DFT results

Zn3BeS2Se2 (R3m), (11-20) facet, 3.8 Å slab
functional: SG4
electron affinity: 2.98 eV

MnSc2TeO8 (Cmmm), Se substitutional on Te, 1 in every 4 substituted
functional: PBEsol+DMFT
largest local d moment surviving at long times in the paramagnet: 3.000 Bohr magnetons
largest instantaneous d-shell moment m_inst: 3.196 Bohr magnetons

BaB2SiSe6 (P1), neutral Se vacancy (site 4 of 6), 30-atom cell, from the pure elements
functional: MS1
remark: doubtful: it includes the strain energy of another functional's geometry
E_form: 2.16 eV

Ca2PbSrBa4Se6S2 (P1)
functional: HSE06 hybrid DFT
remark: doubtful
directionally averaged hole effective mass (harmonic mean): 0.694 mₑ